Computed values

With rev-vdW-DF2, we obtain for the band of the antisymmetric Si-Cl stretch of Cl bonded to Si (2 modes per cell) at the reacting site after the step SiCl2(g) + Cl* → SiCl3* (at a surface Ge atom next to Si) on Cl-covered Si(001)-2×1 (2.4 nm² cell) (remark: not checked against measurements; the product may have lower forms) an infrared intensity per cell for polarization perpendicular to the surface of 24 km/mol.
With rev-vdW-DF2, we obtain for the band of the bend of OH bonded to Si (the highest in wavenumber of 4 such; one mode per cell) at the reacting site before the step O-H* + SiMe3(NMe2) → O-SiMe2(NMe2)* + CH4 on amorphous SiO$_2$ surface with 4.1 OH groups per nm² (1.5 nm² surface cell) (remark: not checked against measurements; one small patch, and a learned potential made the glass) an infrared intensity per cell for polarization perpendicular to the surface of 22 km/mol.
With GGA-PBEsol, we obtain for the band of the bend of OH bonded to two Al (the higher in wavenumber of 2 such; one mode per cell) at the reacting site before the step O-H* + SiH2Cl2 → O-SiH2Cl* + HCl on hydroxylated α-Al2O3(0001), with 15.3 bridging OH per nm² (1.4 nm² cell) (remark: not checked against measurements) an infrared intensity per cell for polarization perpendicular to the surface of 1.2 km/mol.
Calculations on the band of the symmetric Si-H stretch of SiH3 bonded to Si (2 modes per cell) at the reacting site after the step Si2H6(g) → SiH3* + SiH3* (at the two atoms of one dimer (bare Si and bare Si)) on (2×1)-reconstructed Si$_{0.5}$Ge$_{0.5}$(001) surface terminated with hydrogen except at the reaction site (2.5 nm² surface cell) with GGA-PBEsol (remark: not checked against measurements; the product may have lower forms; rough, from few k-points) yield an IR intensity per cell summed over both in-plane directions of 71 km/mol.
With GGA-PBEsol, we obtain for the band of the C-H stretch of CH2 bonded to C and N (the highest in wavenumber of 3 such; 2 modes per cell) at the reacting site after the step Hf(NEtMe)4 → Hf(NEtMe)3* + NEtMe* on bare (0001) facet of β-phase Si$_3$N$_4$ (1.5 nm² surface cell) (remark: not checked against measurements; the product may have lower forms) an infrared intensity per cell for polarization perpendicular to the surface of 0.4 km/mol.
With rev-vdW-DF2, we obtain for the band of the skeletal bend at C bonded to Mo and O (mixed with the skeletal bend at Mo bonded to five C and O; skeletal bend at O bonded to C and Hf; the highest in wavenumber of 3 such; 2 modes per cell) at the reacting site after the step Mo(CO)6 → Mo(CO)5* + CO on hydroxylated m-HfO$_2$($\bar{1}$11) with 2.3 terminal and 2.3 bridging OH groups per nm² (1.3 nm² surface cell) (remark: not checked against measurements; the product may have lower forms) an infrared intensity per cell for polarization perpendicular to the surface of 0.7 km/mol.
With r2SCAN+rVV10, we obtain for the band of the symmetric C-H stretch of CH3 bonded to N (mixed with the C-H stretch of CH2 bonded to C and N; the higher in wavenumber of 2 such; one mode per cell) at the reacting site after the step Ge-H* + Hf(NEtMe)4 → Ge-Hf(NEtMe)3* + HNEtMe on H/Ge(100)-(2×1) at 1 ML coverage (one H on each dimerized Ge) (1.3 nm² surface cell) (remark: not checked against measurements; this method's intensities are noisy on Si and Ge, and weak ones by twofold or more; the product may have lower forms) an infrared intensity per cell for polarization perpendicular to the surface of 0.0 km/mol.